First-principles data

Calculations on MoOCl4 adsorbed on NH2-terminated α-cristobalite SiO2(101) (4.9 NH2/nm²) (cell footprint 1.63 nm²) with transition-state theory on HSE06-D3(BJ)//r2SCAN+rVV10 (remark: not checked against measurements; the slab has a lower form; the surface is metastable, as it has a lower form) yield an activation energy for molecular desorption from the Arrhenius equation at 250 °C of 1.25 eV, a log10 of the molecular desorption rate constant in s⁻¹ at 150 °C of 2.8, a log10 of the molecular desorption rate constant in s⁻¹ at 250 °C of 5.6, a log10 of the molecular desorption rate constant in s⁻¹ at 350 °C of 7.5 and a log10 of the molecular desorption rate constant in s⁻¹ at 450 °C of 8.9.